DFT results

When Sc-doped wurtzite GaN with Sc on 25% of cation sites (film orientation (0001), biaxial strain -1%, one Ga36Sc12N48 SQS, switching path: uniform, via layered hexagonal) is calculated with DFT (PBEsol) (remark: the same calculation in r2SCAN+rVV10 missed its lab check; real films switch at far lower fields), the intrinsic coercive field from the path's steepest slope (forward) is 32.8 MV/cm and the intrinsic coercive field from the path's steepest slope (backward) is 33.0 MV/cm.
We ran r2SCAN+rVV10 on Pca2₁ HfO2 with Lu on 6.25% and Ta on 6.25% of the cation sites (unstressed, one Hf28Lu2Ta2O64 SQS, uniform polarization inversion, polar → tetragonal → reversed polar) (remark: this method missed its lab check; real films switch at far lower fields) and found that its intrinsic coercive field from the path's steepest slope (forward) is 20.7 MV/cm and its intrinsic coercive field from the path's steepest slope (backward) is 17.8 MV/cm.
We ran DFT (PBEsol) on tin-doped ZrO2 in the polar Pca2_1 phase, Sn on 18.8% of cation sites (fully relaxed at zero stress, one Zr26Sn6O64 special quasirandom structure, uniform switching path that exchanges the polar and spacer layers) (remark: the same calculation in r2SCAN+rVV10 missed its lab check; real films switch at far lower fields) and found that its intrinsic coercive field from the path's steepest slope (forward) is 7.9 MV/cm and its intrinsic coercive field from the path's steepest slope (backward) is 8.8 MV/cm.
When polar orthorhombic (Pca21) Hf0.5Zr0.5O2 with Ca on 3.12% of the cation sites and compensating vacancies on 1.56% of the O sites ((001) film, -2% biaxial strain, Zr16Hf15CaO63 SQS cell, homogeneous polarization switching with polar and spacer layers interchanged) is calculated with r2SCAN+rVV10 (remark: this method missed its lab check; real films switch at far lower fields), the intrinsic coercive field from the path's steepest slope (forward) is 10.8 MV/cm and the intrinsic coercive field from the path's steepest slope (backward) is 10.3 MV/cm.
When germanium-doped ZrO2 in the polar Pca2_1 phase, Ge on 3.12% of cation sites (fully relaxed at zero stress, one Zr31GeO64 special quasirandom structure, uniform switching path that exchanges the polar and spacer layers) is calculated with r2SCAN+rVV10 (remark: this method missed its lab check; real films switch at far lower fields), the intrinsic coercive field from the path's steepest slope (forward) is 8.4 MV/cm and the intrinsic coercive field from the path's steepest slope (backward) is 8.4 MV/cm.
We ran r2SCAN meta-GGA on wurtzite GaN with B on 16.7% of the cation sites ((0001) film at +2% biaxial strain, one quasi-random Ga40B8N48 cell, uniform polarization reversal through the layered hexagonal structure) (remark: the same calculation in r2SCAN+rVV10 missed its lab check; real films switch at far lower fields) and found that its intrinsic coercive field from the path's steepest slope (forward) is 35.7 MV/cm and its intrinsic coercive field from the path's steepest slope (backward) is 34.4 MV/cm.
When polar orthorhombic (Pca21) HfO2 with Co on 3.12% of the cation sites and compensating vacancies on 1.56% of the O sites (stress-free, single Hf31CoO63 special quasirandom structure, collective polarization reversal through the Pbcm intermediate with oxygen crossing the cation planes) is calculated with DFT-LDA (remark: the same calculation in r2SCAN+rVV10 missed its lab check; real films switch at far lower fields), the intrinsic coercive field from the path's steepest slope (forward) is 17.2 MV/cm and the intrinsic coercive field from the path's steepest slope (backward) is 17.2 MV/cm.
We ran DFT-LDA on polar orthorhombic (Pca21) ZrO2 with Y on 6.25% of the cation sites and compensating vacancies on 1.56% of the O sites ((001) film at -1% biaxial strain, one quasi-random Zr30Y2O63 cell, uniform polarization reversal with oxygen crossing the cation planes, through Pbcm) (remark: the same calculation in r2SCAN+rVV10 missed its lab check; real films switch at far lower fields) and found that its intrinsic coercive field from the path's steepest slope (forward) is 17.3 MV/cm and its intrinsic coercive field from the path's steepest slope (backward) is 16.4 MV/cm.
When La- and F-doped o-ZrO2 (Pca2₁), La on 12.5% of cation sites and F on 6.25% of anion sites (unstressed, one Zr28La4O60F4 SQS, uniform polarization inversion, polar → tetragonal → reversed polar) is calculated with r2SCAN meta-GGA (remark: the same calculation in r2SCAN+rVV10 missed its lab check; real films switch at far lower fields), the intrinsic coercive field from the path's steepest slope (forward) is 8.4 MV/cm and the intrinsic coercive field from the path's steepest slope (backward) is 3.7 MV/cm.
We ran DFT (PBEsol) on polar orthorhombic (Pca21) ZrO2 with Sr on 3.12% of the cation sites and compensating vacancies on 1.56% of the O sites ((111) thin film, in-plane biaxial strain -1%, one Zr31SrO63 quasirandom supercell, homogeneous ferroelectric switching along the Pbcm path in which O²⁻ penetrates the cation planes) (remark: the same calculation in r2SCAN+rVV10 missed its lab check; real films switch at far lower fields) and found that its intrinsic coercive field from the path's steepest slope (forward) is 15.6 MV/cm and its intrinsic coercive field from the path's steepest slope (backward) is 15.1 MV/cm.
When polar orthorhombic (Pca21) ZrO2 with Zn on 3.12% of the cation sites and compensating vacancies on 1.56% of the O sites (stress-free, single Zr31ZnO63 special quasirandom structure, collective polarization reversal through the Pbcm intermediate with oxygen crossing the cation planes) is calculated with r2SCAN+rVV10 (remark: this method missed its lab check; real films switch at far lower fields), the intrinsic coercive field from the path's steepest slope (forward) is 13.4 MV/cm and the intrinsic coercive field from the path's steepest slope (backward) is 13.4 MV/cm.
We ran DFT (PBEsol) on tin-doped HfO2 in the polar Pca2_1 phase, Sn on 6.25% of cation sites (stress-free, single Hf30Sn2O64 special quasirandom structure, collective polarization reversal through the Pbcm intermediate with oxygen crossing the cation planes) (remark: the same calculation in r2SCAN+rVV10 missed its lab check; real films switch at far lower fields) and found that its intrinsic coercive field from the path's steepest slope (forward) is 17.4 MV/cm and its intrinsic coercive field from the path's steepest slope (backward) is 17.3 MV/cm.
When silicon-doped ZrO2 in the polar Pca2_1 phase, Si on 6.25% of cation sites (biaxially strained (+1%) (111) film, single Zr30Si2O64 SQS, coherent polarization reversal through the tetragonal structure) is calculated with DFT (PBEsol) (remark: the same calculation in r2SCAN+rVV10 missed its lab check; the polar phase is strongly distorted; real films switch at far lower fields), the intrinsic coercive field from the path's steepest slope (forward) is 11.0 MV/cm and the intrinsic coercive field from the path's steepest slope (backward) is 22.8 MV/cm.
We ran r2SCAN meta-GGA on orthorhombic Pca2₁ HfO2 ((001) film, ε_biax = -1%, homogeneous ferroelectric switching, layer-swapping path (polar to spacer, spacer to polar)) (remark: the same calculation in r2SCAN+rVV10 missed its lab check; real films switch at far lower fields) and found that its intrinsic coercive field from the path's steepest slope (forward) is 20.3 MV/cm and its intrinsic coercive field from the path's steepest slope (backward) is 20.3 MV/cm.
When Pca2₁ HfO2 with Gd on 6.25% and Ta on 6.25% of the cation sites (fully relaxed at zero stress, one Hf28Gd2Ta2O64 special quasirandom structure, uniform switching path that exchanges the polar and spacer layers) is calculated with DFT-LDA (remark: the same calculation in r2SCAN+rVV10 missed its lab check; another path to the same state is lower; real films switch at far lower fields), the intrinsic coercive field from the path's steepest slope (forward) is 18.8 MV/cm and the intrinsic coercive field from the path's steepest slope (backward) is 19.1 MV/cm.
We ran r2SCAN+rVV10 on polar orthorhombic (Pca21) HfO2 with Fe on 6.25% of the cation sites and compensating vacancies on 1.56% of the O sites (unstressed, one Hf30Fe2O63 SQS, uniform polarization inversion, polar → tetragonal → reversed polar) (remark: this method missed its lab check; the tetragonal structure is distorted; real films switch at far lower fields) and found that its intrinsic coercive field from the path's steepest slope (forward) is 16.1 MV/cm and its intrinsic coercive field from the path's steepest slope (backward) is 15.3 MV/cm.
We ran DFT-LDA on germanium-doped Hf0.5Zr0.5O2 in the polar Pca2_1 phase, Ge on 6.25% of cation sites (unstressed, one Hf15Zr15Ge2O64 SQS, uniform polarization inversion, polar → tetragonal → reversed polar) (remark: the same calculation in r2SCAN+rVV10 missed its lab check; real films switch at far lower fields) and found that its intrinsic coercive field from the path's steepest slope (forward) is 10.0 MV/cm and its intrinsic coercive field from the path's steepest slope (backward) is 9.1 MV/cm.
We ran DFT (PBEsol) on wurtzite GaN with Mg on 8.33% of the cation sites and Nb on 4.17% of the cation sites (stress-free, one quasi-random Ga42Mg4Nb2N48 cell, uniform polarization reversal through the layered hexagonal structure) (remark: the same calculation in r2SCAN+rVV10 missed its lab check; real films switch at far lower fields) and found that its intrinsic coercive field from the path's steepest slope (forward) is 32.4 MV/cm and its intrinsic coercive field from the path's steepest slope (backward) is 33.0 MV/cm.
When Pca2₁ ZrO2 with La on 3.12% and Nb on 3.12% of the cation sites (stress-free, single Zr30LaNbO64 special quasirandom structure, collective polarization reversal through the Pbcm intermediate with oxygen crossing the cation planes) is calculated with r2SCAN+rVV10 (remark: this method missed its lab check; real films switch at far lower fields), the intrinsic coercive field from the path's steepest slope (forward) is 13.5 MV/cm and the intrinsic coercive field from the path's steepest slope (backward) is 13.8 MV/cm.
When tellurium-doped HfO2 in the polar Pca2_1 phase, Te on 12.5% of cation sites (unstressed, one Hf28Te4O64 SQS, uniform polarization inversion, polar → tetragonal → reversed polar) is calculated with DFT-LDA (remark: the same calculation in r2SCAN+rVV10 missed its lab check; the tetragonal structure is distorted; real films switch at far lower fields), the intrinsic coercive field from the path's steepest slope (forward) is 35.8 MV/cm and the intrinsic coercive field from the path's steepest slope (backward) is 25.2 MV/cm.
We ran DFT (PBEsol) on Ga-doped wurtzite Al0.67Sc0.33N with Ga on 50% of cation sites (fully relaxed, one Ga24Sc16Al8N48 SQS, uniform switching through the layered hexagonal (P6_3/mmc) structure) (remark: the same calculation in r2SCAN+rVV10 missed its lab check; real films switch at far lower fields) and found that its intrinsic coercive field from the path's steepest slope (forward) is 16.7 MV/cm and its intrinsic coercive field from the path's steepest slope (backward) is 16.3 MV/cm.
We ran r2SCAN meta-GGA on polar orthorhombic (Pca21) Hf0.5Zr0.5O2 with Sc on 12.5% of the cation sites and compensating vacancies on 3.12% of the O sites (stress-free, one quasi-random Hf14Zr14Sc4O62 cell, uniform polarization reversal with oxygen crossing the cation planes, through Pbcm) (remark: the same calculation in r2SCAN+rVV10 missed its lab check; real films switch at far lower fields) and found that its intrinsic coercive field from the path's steepest slope (forward) is 19.6 MV/cm and its intrinsic coercive field from the path's steepest slope (backward) is 20.6 MV/cm.
We ran r2SCAN meta-GGA on Pca2₁ HfO2 with In on 3.12% and Ta on 3.12% of the cation sites (stress-free, single Hf30InTaO64 special quasirandom structure, collective polarization reversal through the Pbcm intermediate with oxygen crossing the cation planes) (remark: the same calculation in r2SCAN+rVV10 missed its lab check; real films switch at far lower fields) and found that its intrinsic coercive field from the path's steepest slope (forward) is 18.8 MV/cm and its intrinsic coercive field from the path's steepest slope (backward) is 19.1 MV/cm.
We ran DFT (PBEsol) on Pca2₁ ZrO2 with La on 12.5% and Ta on 12.5% of the cation sites (fully relaxed at zero stress, one Zr24La4Ta4O64 special quasirandom structure, uniform switching path that exchanges the polar and spacer layers) (remark: the same calculation in r2SCAN+rVV10 missed its lab check; the polar phase is strongly distorted; real films switch at far lower fields) and found that its intrinsic coercive field from the path's steepest slope (forward) is 3.7 MV/cm and its intrinsic coercive field from the path's steepest slope (backward) is 6.2 MV/cm.
We ran r2SCAN+rVV10 on polar orthorhombic (Pca21) ZrO2 with Dy on 6.25% of the cation sites and compensating vacancies on 1.56% of the O sites (fully relaxed at zero stress, one Zr30Dy2O63 special quasirandom structure, uniform switching path that exchanges the polar and spacer layers) (remark: this method missed its lab check; real films switch at far lower fields) and found that its intrinsic coercive field from the path's steepest slope (forward) is 7.4 MV/cm and its intrinsic coercive field from the path's steepest slope (backward) is 5.6 MV/cm.
We ran DFT-LDA on Pca2₁ ZrO2 with Sc on 6.25% and Nb on 6.25% of the cation sites (unstressed, one Zr28Sc2Nb2O64 SQS, uniform polarization inversion, polar → tetragonal → reversed polar) (remark: the same calculation in r2SCAN+rVV10 missed its lab check; real films switch at far lower fields) and found that its intrinsic coercive field from the path's steepest slope (forward) is 10.6 MV/cm and its intrinsic coercive field from the path's steepest slope (backward) is 10.9 MV/cm.
When HfO2 with tantalum on 12.5% of its cation sites and charge-compensating vacancies on 3.12% of its cation sites, in the polar orthorhombic Pca2_1 phase (stress-free, single Hf27Ta4O64 special quasirandom structure, collective polarization reversal through the Pbcm intermediate with oxygen crossing the cation planes) is calculated with r2SCAN meta-GGA (remark: the same calculation in r2SCAN+rVV10 missed its lab check; real films switch at far lower fields), the intrinsic coercive field from the path's steepest slope (forward) is 20.6 MV/cm and the intrinsic coercive field from the path's steepest slope (backward) is 22.7 MV/cm.
We ran DFT-LDA on polar orthorhombic (Pca21) Hf0.5Zr0.5O2 with Sc on 6.25% of the cation sites and compensating vacancies on 1.56% of the O sites (stress-free, one quasi-random Hf15Zr15Sc2O63 cell, uniform polarization reversal through the tetragonal structure) (remark: the same calculation in r2SCAN+rVV10 missed its lab check; real films switch at far lower fields) and found that its intrinsic coercive field from the path's steepest slope (forward) is 10.9 MV/cm and its intrinsic coercive field from the path's steepest slope (backward) is 10.7 MV/cm.
We ran DFT (PBEsol) on In-doped wurtzite AlN with In on 16.7% of cation sites (film orientation (0001), biaxial strain 0%, one Al40In8N48 SQS, switching path: uniform, via layered hexagonal) (remark: the same calculation in r2SCAN+rVV10 missed its lab check; real films switch at far lower fields) and found that its intrinsic coercive field from the path's steepest slope (forward) is 37.5 MV/cm and its intrinsic coercive field from the path's steepest slope (backward) is 37.4 MV/cm.
When La-doped wurtzite Al0.67Sc0.33N with La on 8.33% of cation sites (film orientation (0001), biaxial strain +1%, one Al28Sc16La4N48 SQS, switching path: uniform, via layered hexagonal) is calculated with DFT (PBEsol) (remark: the same calculation in r2SCAN+rVV10 missed its lab check; real films switch at far lower fields), the intrinsic coercive field from the path's steepest slope (forward) is 19.6 MV/cm and the intrinsic coercive field from the path's steepest slope (backward) is 20.2 MV/cm.
When polar orthorhombic (Pca21) HfO2 with Ba on 3.12% of the cation sites and compensating vacancies on 1.56% of the O sites (biaxially strained (+2%) (111) film, single Hf31BaO63 SQS, coherent polarization reversal through the tetragonal structure) is calculated with DFT-LDA (remark: the same calculation in r2SCAN+rVV10 missed its lab check; the tetragonal structure is no minimum here, so the path may pass by others; real films switch at far lower fields), the intrinsic coercive field from the path's steepest slope (forward) is 13.3 MV/cm and the intrinsic coercive field from the path's steepest slope (backward) is 7.6 MV/cm.
When orthorhombic Pca2₁ Hf0.5Zr0.5O2 ((001) film, 0% biaxial strain, Hf16Zr16O64 SQS cell, homogeneous polarization switching with polar and spacer layers interchanged) is calculated with DFT (PBEsol) (remark: the same calculation in r2SCAN+rVV10 missed its lab check; real films switch at far lower fields), the intrinsic coercive field from the path's steepest slope (forward) is 14.6 MV/cm and the intrinsic coercive field from the path's steepest slope (backward) is 14.4 MV/cm.